First-principles data

tetragonal NaBa2Tl9 [P4/mmm], wavelength: 633, thickness: 10 by PBEsol, for the best-conducting or the mean polarisation => energy of the lowest plasmon for the best-conducting or the mean polarisation 9.44 eV
tetragonal NaMg2Pd2Pt [P4/mmm], wavelength: 633, thickness: 10 by r2SCAN, for the best-conducting or the mean polarisation => energy of the lowest plasmon for the best-conducting or the mean polarisation 7.32 eV
rhombohedral LiMgPt2Sb2 [R3m] by r2SCAN, for the best-conducting or the mean polarisation => energy of the lowest plasmon for the best-conducting or the mean polarisation 15.29 eV
hexagonal CaZrPt2As2 [P63/mmc] by r2SCAN, for the best-conducting or the mean polarisation (remark: above a zero of ε1 at 1.25 eV that is too damped to count) => energy of the lowest plasmon for the best-conducting or the mean polarisation 15.36 eV
monoclinic Nb2Se [C2/m] by r2SCAN, for the best-conducting or the mean polarisation => energy of the lowest plasmon for the best-conducting or the mean polarisation 21.85 eV
YPd2Si2 [I4/mmm], wavelength: 800, thickness: 10 by PBEsol, for the best-conducting or the mean polarisation (remark: above a zero of ε1 at 2.79 eV that is too damped to count) => energy of the lowest plasmon for the best-conducting or the mean polarisation 15.65 eV
tetragonal LuNiBN [P4/nmm] by r2SCAN, for the best-conducting or the mean polarisation => energy of the lowest plasmon for the best-conducting or the mean polarisation 19.72 eV
tetragonal BaRh2P2 [I4/mmm], wavelength: 633, thickness: 10 by r2SCAN+rVV10, for the best-conducting or the mean polarisation => energy of the lowest plasmon for the best-conducting or the mean polarisation 11.47 eV
cubic TaRu3C [Pm-3m], wavelength: 633, thickness: 10 by PBEsol, for the best-conducting or the mean polarisation (remark: above a zero of ε1 at 0.76 eV that is too damped to count) => energy of the lowest plasmon for the best-conducting or the mean polarisation 11.88 eV
tetragonal BaPt2Sb2 [P4/nmm] by r2SCAN, for the best-conducting or the mean polarisation => energy of the lowest plasmon for the best-conducting or the mean polarisation 13.08 eV
NaHg [I4/mmm] by r2SCAN, for the best-conducting or the mean polarisation => energy of the lowest plasmon for the best-conducting or the mean polarisation 2.32 eV
tetragonal LuOs2Si2 [I4/mmm] by r2SCAN, for the best-conducting or the mean polarisation (remark: above a zero of ε1 at 2.38 eV that is too damped to count) => energy of the lowest plasmon for the best-conducting or the mean polarisation 21.49 eV
rhombohedral Au5Ga4Sb3 [R-3m], wavelength: 633, thickness: 10 by PBEsol, for the best-conducting or the mean polarisation => energy of the lowest plasmon for the best-conducting or the mean polarisation 12.96 eV
RhIrP [F-43m] by r2SCAN, for the best-conducting or the mean polarisation => energy of the lowest plasmon for the best-conducting or the mean polarisation 22.04 eV
trigonal CsPb3Sn2 [P-3m1] by r2SCAN+rVV10, for the best-conducting or the mean polarisation => energy of the lowest plasmon for the best-conducting or the mean polarisation 9.95 eV
tetragonal CaIn2Sn [P4/mmm], wavelength: 532, thickness: 10 by PBEsol, for the best-conducting or the mean polarisation => energy of the lowest plasmon for the best-conducting or the mean polarisation 11.88 eV